First-principles data

1. ruthenocene adsorbed on bare RuAl (110), associative (non-dissociative) adsorption at 1.00 nm⁻²: rev-vdW-DF2 (remark: partly dissociated, with a bond stretched by over 18%; at best metastable, as a reacted form is lower in r2SCAN+rVV10) shortest bond from adsorbate Ru to surface Ru 2.45 Å
2. adsorbed RuCl2(CO)3 on Ru(0001) with preadsorbed O at 7.9 atoms/nm², periodic surface cell of 1.02 square nanometres: rev-vdW-DF2 shortest bond from adsorbate Ru to surface Ru 2.62 Å, shortest bond from adsorbate C to surface Ru 2.21 Å, shortest bond from adsorbate Cl to surface Ru 2.48 Å, longest Ru-C bond length within the adsorbate 1.97 Å, longest C-O bond length within the adsorbate 1.17 Å, Ru-Cl bond length within the adsorbate 2.61 Å